First-principles data

| crystal | case | functional | remark | result |
|---|---|---|---|---|
| amorphous mixed oxide of indium, gallium and zinc in the atomic proportions 3:1:1 | 14 Zn atoms, quenched, defect-free, sample ID 6 | LAK on r2SCAN geometries | such values missed their lab check; a learned potential made the glass | mean size of the quadrupole coupling C_Q of ⁶⁷Zn (over all) 21.4 MHz; mean size of the quadrupole coupling C_Q of ⁶⁷Zn (over the 11 bonded to 4 O) 18.9 MHz |
| Q³ α-cristobalite SiO₂(101) surface (4.9 SiOH nm⁻²) | band of the bend of CH bonded to two C and Hf (the 6th highest in wavenumber of 7 such; one mode per cell) at the reacting site after the step O-H* + Hf(MeCp)2Me(OMe) → O-Hf(MeCp)Me(OMe)* + MeCpH, cell area 1.6 nm² | DFT (PBEsol) | such values missed their lab check in r2SCAN+rVV10; the product may have lower forms | harmonic wavenumber 837 cm-1 |